Task: estimate the HSE result for MgAg$_{2}$TeSe$_{4}$ (space group Cmmm, orthorhombic) (remark: doubtful: it includes the strain energy of another functional's geometry).
Answer: total energy minus that of the Imma configuration in which 46% of pairs are unlike 159.9 meV atom⁻¹